At the GGA-PBEsol level, CdPb4Te5 (I4/mmm) shows a calculated Eg of 0.2 eV.

At the r²SCAN+D4 level, CsUO3Br (P2_1/m) (uniaxially strained by +1% along [010]) shows a calculated Eg of 2.1 eV.

According to r²SCAN, Cu2HgGeSe3Te (Cm) (+1.2% uniaxial strain along [010]) has an average volume per atom of 25 Å³ per atom.

At the GGA-PBEsol level, VNi7 (Fm-3m) (ε_biax = +3% in the (001) plane, all other strains zero) shows a density of electronic states g(E) within roughly 0.2 eV on either side of the Fermi level of 1.308 states/eV per atom, a spin polarization around the Fermi energy of -48.54 %, a maximum site-projected spin moment of 0.759 μB, an E(ε) − E(0) of 26.11 meV per atom and a mean in-plane stress (negative in compression) of 12.84 GPa.

At the WC level, Li9NTe3 (Pm-3m) shows a reciprocal of the direction-averaged inverse hole effective mass of 0.493 m_0.

According to r²SCAN, Ti2MnIr2PdIn2 (P-4m2) has a density ρ of 11.66 g/cm^3, a mean NN distance of 2.690 Å, a unit-cell edge length a of 4.382 Å, a c lattice constant of 6.460 Å and an average In-site bond length (14 nearest neighbors) of 2.902 Å.

At the r²SCAN level, Ti3Pd5 (P4/mmm) (uniaxially strained by -2.4% along [100]) shows an average volume per atom of 15 Å³ per atom.

At the HSE06+D3(BJ) level, NbTe2 (P-6m2) shows a calculated Eg of 0.0 eV. Experiment gives NbTe2 (phase not stated) a band gap of 0 eV (metallic, no gap).